DFT results

Crystal & Case & Method & N↑ − N↓ in the atom's Voronoi cell [electrons] \\
\hline
diamond cubic Si & Cr on a lattice site (Cr$_{\mathrm{Si}}$), charge -1, spin 3/2, about C3v symmetry, nucleus: Si with 4 Si at 2.36 Å, 5.95 Å from the atom with the most spin, mean of 6 alike & PBEsol on HSE06 geometries & -0.006 \\